Simulation summary

RS-DDH gives Ca2AuO2Cl in R-3m ((0001)-plane biaxial strain: +1%) (remark: doubtful: the k-points may have missed a band edge, or a crossing of bands) a calculated band gap of 4.9 eV. Stillinger-Weber (force field) gives Zn5Se4Te in P3m1 (remark: without LO-TO splitting) a top optical phonon of 330 cm-1. r²SCAN predicts that InLaS2 in R-3m has a volume of 28 Å³/atom. GGA-PBEsol predicts that CaCoRuGe2 in I-4m2 (ε_[001] = +1.6%, uniaxial) has a density of states within about 0.2 eV of the Fermi level of 0.621 states/eV per atom, an energy relative to the unstrained cell of 1.476 meV/atom and a uniaxial stress, positive in tension of 1.810 GPa. vdW-DF-C09 gives Cd2ScPd3 in P4/mmm a density of states within about 0.2 eV of the Fermi level of 0.372 states/eV per atom. r²SCAN gives Hf6NO in R-3 a density of states within about 0.2 eV of the Fermi level of 0.407 states/eV per atom. SCAN+rVV10 predicts that CaLa2TiP4 in P2/m has a density of states within about 0.2 eV of the Fermi level of 0.160 states/eV per atom. PET-OMAD-S (machine-learned potential) predicts that Ag2ZnAsSeS3 in Cm (Cm configuration, 67% heteroatomic pairs) has an energy relative to the P1 order of 11.21 meV/atom.